{"formula": "Hg3ZnAu4Zr8", "sg": "Immm", "xc": "DFT-PBEsol", "E_f [eV atom⁻¹]": -0.4}